| Crystal | Space group | Method | net magnetic moment μ [μ_B/atom] |
|---|---|---|---|
| orthorhombic BaYAuTe$_{3}$ | Cmcm, #63 | r2SCAN+rVV10 | 0.00 |
| Sr2Ca(BO3)2 | C2/m | HSE06 hybrid DFT | 0.00 |